hexagonal ScRu6P4 (space group P-6m2), (20-21) surface, top layer half a layer of P, then Ru and, on the other side, top layer half a layer of P, then P and 2 P / r2SCAN / average surface formation energy 2.09 J m⁻² / mean direction-averaged surface stress (tensile positive) 1.6 N/m
tetragonal Be2SnGeP4 (space group I-4), (101) surface, top layer Be, then P and, on the other side, top layer P, then Be / r2SCAN / average surface formation energy 1.31 J m⁻² / mean direction-averaged surface stress (tensile positive) 1.1 N/m
tetragonal MgPt5P (space group P4/mmm), (100) surface, top layer Pt3P, then MgPt2 and, on the other side, top layer MgPt2, then Pt3P / r2SCAN / average surface formation energy 2.01 J m⁻² / mean direction-averaged surface stress (tensile positive) 2.3 N/m
GdMg2 (space group Fd-3m), (111) surface, ending in Gd over Mg and, on the other side, ending in 3 Mg over Gd / r2SCAN / average surface formation energy 0.92 J m⁻² / mean direction-averaged surface stress (tensile positive) 0.3 N/m
monoclinic Zn3Te2Se (space group Cc), (13-3) surface, top layer half a layer of Zn, then Zn4Te4Se2 and, on the other side, top layer half a layer of Zn, then Zn / r2SCAN+rVV10 / average surface formation energy 0.55 J m⁻² / energy of occupied surface states above the valence band maximum 0.35 eV / depth of empty surface states below the conduction band minimum 0.50 eV / mean direction-averaged surface stress (tensile positive) 0.4 N/m
Ca4PtZn3 (space group Pmm2), (001) surface, ending in Ca over Zn / r2SCAN / average surface formation energy 0.49 J m⁻² / mean direction-averaged surface stress (tensile positive) 0.1 N/m
AgGaSeS (space group I212121), (110) surface, ending in S over AgGa and, on the other side, ending in Se over AgGa / r2SCAN / average surface formation energy 0.39 J m⁻² / mean direction-averaged surface stress (tensile positive) 0.6 N/m
tetragonal MnNi4 (space group I4/m), (101) surface, top layer Mn, then Ni and, on the other side, top layer Ni, then Ni and Ni / r2SCAN / average surface formation energy 2.40 J m⁻² / mean direction-averaged surface stress (tensile positive) 2.3 N/m
CeAuGe (space group P63mc), (10-12) surface, ending in Au over Ge and 2 Ce and, on the other side, ending in Ge over Au and 2 Ce / r2SCAN / average surface formation energy 1.07 J m⁻² / mean direction-averaged surface stress (tensile positive) 0.9 N/m
BaSrHf2O6 (space group I-42m), (001) surface, ending in BaSrO2 over Hf2O4 and, on the other side, ending in Hf2O4 over BaSrO2 / r2SCAN / average surface formation energy 1.25 J m⁻² / energy of occupied surface states above the valence band maximum 0.82 eV / mean direction-averaged surface stress (tensile positive) 1.4 N/m
WNiP (space group P-62m), (0001) surface, ending in W3P over Ni3P2 and, on the other side, ending in Ni3P2 over W3P / r2SCAN / average surface formation energy 2.13 J m⁻² / mean direction-averaged surface stress (tensile positive) 3.1 N/m
rhombohedral CuGePSe (space group R3m), (10-11) surface, top layer half a layer of Cu, then Se and, on the other side, top layer half a layer of Cu, then P / r2SCAN / average surface formation energy 0.75 J m⁻² / mean direction-averaged surface stress (tensile positive) 1.0 N/m
NdZnSn (space group P63/mmc), (0001) surface, ending in Nd over Zn and, on the other side, ending in Zn over Sn / r2SCAN / average surface formation energy 1.32 J m⁻² / mean direction-averaged surface stress (tensile positive) -0.1 N/m
tetragonal Y5Bi4Se (space group I4/m), (100) surface, top layer YSe, then YBi and, on the other side, top layer YBi, then Bi / r2SCAN+rVV10 / average surface formation energy 0.89 J m⁻² / mean direction-averaged surface stress (tensile positive) 0.7 N/m
monoclinic ordered SiSe0.5S1.5 (space group Cm), (20-1) surface, top layer S, then Se and, on the other side, top layer S, then S and 2 Si / r2SCAN+rVV10 / average surface formation energy 0.11 J m⁻² / mean direction-averaged surface stress (tensile positive) -0.1 N/m
hexagonal V3S4 (space group P6_3/m), (10-10) surface, top layer half a layer of S, then S and VS and, on the other side, top layer half a layer of S, then V / r2SCAN / average surface formation energy 0.72 J m⁻² / mean direction-averaged surface stress (tensile positive) 0.3 N/m
tetragonal SrMnRhGe2 (space group I-4m2), (103) surface, top layer Rh, then Ge and, on the other side, top layer Mn, then Ge / r2SCAN / average surface formation energy 1.02 J m⁻² / mean direction-averaged surface stress (tensile positive) 0.1 N/m
Cu2BeSiSe4 (space group I-42m), (101) surface, ending in half a plane of Be over Se / r2SCAN / average surface formation energy 0.42 J m⁻² / mean direction-averaged surface stress (tensile positive) -0.2 N/m
Hf4NiP (space group P4/mcc), (001) surface, ending in NiP over 4 Hf and, on the other side, ending in 4 Hf over NiP / r2SCAN / average surface formation energy 2.04 J m⁻² / mean direction-averaged surface stress (tensile positive) 1.0 N/m
cubic MgInCr4Se8 (space group F-43m), (110) surface, top layer 2 Se, then Cr and, on the other side, top layer MgInCr2Se4, then 2 Se / r2SCAN / average surface formation energy 0.69 J m⁻² / mean direction-averaged surface stress (tensile positive) 0.3 N/m
tetragonal Y2Pt3CuSi4 (space group P-4m2), (100) surface, top layer YPt2Si2, then YPtCuSi2 and, on the other side, top layer YPtCuSi2, then YPt2Si2 / r2SCAN / average surface formation energy 1.55 J m⁻² / mean direction-averaged surface stress (tensile positive) 2.4 N/m
antiperovskite Mn3NiN, (100) surface, top layer Mn2N, then MnNi and, on the other side, top layer MnNi, then Mn2N / r2SCAN / average surface formation energy 1.49 J m⁻² / mean direction-averaged surface stress (tensile positive) 1.8 N/m
tetragonal LaCuGa3 (space group I4mm), (101) surface, top layer half a layer of La, then Ga and Cu and, on the other side, top layer half a layer of La, then Ga and Ga / r2SCAN / average surface formation energy 1.31 J m⁻² / mean direction-averaged surface stress (tensile positive) 1.2 N/m
LaPt2B (space group P6222), (10-10) surface, ending in half a plane of Pt over LaB and, on the other side, ending in half a plane of Pt over Pt / r2SCAN / average surface formation energy 1.39 J m⁻² / mean direction-averaged surface stress (tensile positive) 1.1 N/m
orthorhombic Cu2SiTe3 (space group Imm2), (011) surface, top layer Te, then Si and, on the other side, top layer Cu, then Te and Cu / r2SCAN+rVV10 / average surface formation energy 0.57 J m⁻² / mean direction-averaged surface stress (tensile positive) 0.0 N/m
HfFeSi2 (space group Immm), (011) surface, ending in Si over Fe and, on the other side, ending in Hf over Si / r2SCAN / average surface formation energy 2.13 J m⁻² / mean direction-averaged surface stress (tensile positive) 1.4 N/m
ScCuAu (space group I4mm), (001) surface, ending in Cu over Sc and, on the other side, ending in Au over Sc / r2SCAN / average surface formation energy 1.84 J m⁻² / mean direction-averaged surface stress (tensile positive) 1.0 N/m
orthorhombic WMo2Al (space group Ama2), (011) surface, top layer half a layer of Mo, then Mo2Al and, on the other side, top layer half a layer of Mo, then WMoAl / r2SCAN / average surface formation energy 2.98 J m⁻² / mean direction-averaged surface stress (tensile positive) 2.3 N/m
Ge5Te6 (space group C2/m), (131) surface, ending in Ge3Te3 (out of Ge5Te6) over Ge5Te6 and, on the other side, ending in Ge2Te3 (out of Ge5Te6) over Ge5Te6 / r2SCAN+rVV10 / average surface formation energy 0.36 J m⁻² / mean direction-averaged surface stress (tensile positive) 0.2 N/m
mayenite electride (Ca6Al7O16), (110) surface, top layer O, then CaAlO, CaO, half a layer of O and Al and, on the other side, top layer half a layer of O, then O / r2SCAN / average surface formation energy 1.25 J m⁻² / mean direction-averaged surface stress (tensile positive) 0.5 N/m
Sc2RuIn (space group P4/mmm), (101) surface, ending in In over Sc and, on the other side, ending in Sc over Ru / r2SCAN / average surface formation energy 1.78 J m⁻² / mean direction-averaged surface stress (tensile positive) 1.6 N/m
La14MgIn (space group P4/mmm), (101) surface, ending in La7In over La7Mg and, on the other side, ending in La7Mg over La7In / r2SCAN / average surface formation energy 0.72 J m⁻² / mean direction-averaged surface stress (tensile positive) 0.4 N/m